Computed values

| Formula | Case | Functional | Remark | Result |
|---|---|---|---|---|
| methylated amorphous SiO2 (a model of SiOCH), with 2.8 Si-CH3 and 1.4 OH per nm² | reaction Ru(tmm)(CO)3 → Ru(tmm)(CO)2* + CO (Ru(tmm)(CO)3 = tricarbonyl(trimethylenemethane)ruthenium), 1.45 nm² cell | r2SCAN+rVV10 | this method missed its lab check on barriers; one patch of a glass that a learned potential made; the slab may have a lower form | transition-state energy relative to the adsorbed state 1.82 eV; apparent activation energy relative to the separated reactants 1.20 eV |
| a-Si2N2O surface with 1.7 NH2 nm⁻², 3.4 OH nm⁻² and 3.4 NH nm⁻² | reaction N-H* + MoCl5 → N-MoCl4* + HCl at a full inhibitor layer of (dimethylamino)trimethylsilane (bound by SiMe3(NMe2) + H* → SiC3H9* + C2H7N; 2.5 per nm²), less one molecule per cell,, 1.18 nm² cell | HSE06-D3(BJ)//r2SCAN+rVV10 | not checked against measurements; its edge-sharing tetrahedra may be unusually reactive; its electronic state is in doubt; one patch of a glass that a learned potential made; the slab has a lower form | transition-state energy relative to the adsorbed state 0.90 eV |
| unpassivated, adsorbate-free Ge(001) surface, 2×1 | reaction Sb (second layer) + Ge (top layer) → Sb (top layer) + Ge (second layer) (direct exchange between the top two layers; the two bonded atoms swap places directly, with no adatom or vacancy to help), 2.56 nm² cell | HSE06-D3(BJ)//r2SCAN+rVV10 | not checked against measurements; a bare dimer is flat rather than buckled in some state; its electronic state is in doubt; the reference surface relaxed to a lower form | forward activation energy 1.51 eV; reverse barrier 2.04 eV; overall activation energy, largest rise from any state to a later one 1.51 eV |
| β-phase Si3N4(0001) with surface group densities of 6.0 nm⁻² (NH2) and 6.0 nm⁻² (NH) | reaction N-H* + SiH3(NiPr2) → N-SiH3* + HNiPr2 (first ligand exchange), 1.50 nm² cell | ωB97M-V//r2SCAN+rVV10 | r2SCAN+rVV10 missed its lab check on barriers | forward reaction barrier from the adsorbed state 1.54 eV; TS energy vs. separated reactants 0.93 eV; Ea,rev (from adsorbed products) 1.69 eV; Ea,overall incl. desorption (largest energy increase from any state to a later one) 1.54 eV |